Calculated properties

MgCd3SeTe2S in Pm by PBEsol+D3 => highest zone-centre vibration of the computed cell 356.4 cm⁻¹